According to LAK on r2SCAN geometries, an In atom (neighbours O at 2.16, 2.16, 2.24 and 2.32 Å; nearest metal Zn at 3.29 Å; 1.96 Å from the defect) with the most spin in its sphere at an O vacancy (charge +1; the missing O was bonded to 1 In, 1 Ga and 1 Zn; nearest metals In at 2.0 Å, Zn at 2.0 Å, Ga at 2.6 Å, Ga at 3.2 Å and In at 3.8 Å) in InGaZnO4 (amorphous, quench rate = 3 K/ps) (remark: not checked against measurements; a learned potential made the glass; it may ionize in a larger cell; the isotropic part lacks core polarization; this form is never the stable one in HSE06) has an isotropic ¹¹⁵In hyperfine coupling of 5217 MHz, a principal ¹¹⁵In hyperfine value (smallest in size) of 5137 MHz, a principal ¹¹⁵In hyperfine value (middle in size) of 5138 MHz and a principal ¹¹⁵In hyperfine value (largest in size) of 5376 MHz.